According to PBEsol on HSE06 geometries, F incorporated on the C sublattice next to Mg incorporated on the Si sublattice in 4H-carborundum (P6_3mc) (4H polytype, charge 0, spin 1/2, on the hexagonal site of C and the quasi-cubic site of Si, about C1 symmetry, nucleus: Si with 3 C at 1.85 to 1.86 Å, with the most spin) (remark: this charge is never the stable one) has a net spin on the atom (in its Voronoi cell) of 0.368 electrons.
According to HSE06, Sn incorporated on the Hf sublattice next to Sr incorporated on the Hf sublattice in m-hafnium(IV) oxide (charge -1, spin 1/2, about C1 symmetry, nucleus: Hf with 7 O at 2.03 to 2.29 Å, 2.14 Å from the atom with the most spin) (remark: this charge is never the stable one) has a net spin on the atom (in its Voronoi cell) of 0.000 electrons and a net d spin on the atom (in its PAW sphere) of -0.001 electrons.
At the DD-PBE0 on HSE06 geometries level, Al on Si's site next to Te on Si's site in diamond cubic Si (Fd-3m) (charge 0, spin 1/2, about C3v symmetry, nucleus: Si with 3 Si at 2.34 Å and 1 Te at 2.62 Å, with the most spin, mean of 3 alike) (remark: the cell is far too small for this state) shows a net spin on the atom (in its Voronoi cell) of 0.079 electrons.
According to HSE06, Al incorporated on the Si sublattice next to Al incorporated on the Si sublattice in zircon-type hafnium(IV) silicate (charge -1, spin 1/2, about Cs symmetry, nucleus: Si with 4 O at 1.62 to 1.63 Å, 3.95 Å from the atom with the most spin) (remark: this charge is never the stable one) has a net spin on the atom (in its Voronoi cell) of 0.000 electrons.
According to r²SCAN on HSE06 geometries, Cd incorporated on the Sn sublattice in tetragonal rutile tin(IV) oxide (charge +1, spin 3/2, about C1 symmetry, nucleus: Sn with 6 O at 2.01 to 2.11 Å, 2.11 Å from the atom with the most spin, mean of 2 alike) has a net spin on the atom (in its Voronoi cell) of -0.007 electrons.
At the r²SCAN on HSE06 geometries level, N incorporated on the O sublattice next to Ta incorporated on the Zr sublattice in monoclinic zirconium(IV) oxide (charge -1, spin 1/2, on the O site with 4 Zr at a mean 2.21 Å, about C1 symmetry, nucleus: Zr with 7 O at 2.05 to 2.29 Å, 3.48 Å from the atom with the most spin) shows a net spin on the atom (in its Voronoi cell) of 0.011 electrons.
According to HSE06, C on O's site next to Y on Zr's site in HfZrO4 (Pc) (polar orthorhombic phase, Hf and Zr in alternate (001) planes, charge 0, spin 1/2, on the O site with 2 Hf and 1 Zr at a mean 2.11 Å, about C1 symmetry, nucleus: Hf with 6 O at 2.09 to 2.38 Å and 1 C at 2.21 Å, 2.21 Å from the atom with the most spin) (remark: this charge is never the stable one) has a net spin on the atom (in its Voronoi cell) of 0.064 electrons, a net s spin on the atom (in its PAW sphere) of 0.002 electrons, a net p spin on the atom (in its PAW sphere) of 0.005 electrons and a net d spin on the atom (in its PAW sphere) of 0.049 electrons.
According to PBEsol on HSE06 geometries, Ge incorporated on the Al sublattice next to a N-site vacancy in wurtzite aluminium nitride (P6_3mc) (charge -3, spin 1/2, about Cs symmetry, nucleus: Al with 4 N at 1.83 to 2.02 Å, 2.77 Å from the atom with the most spin) has a net spin on the atom (in its Voronoi cell) of 0.001 electrons.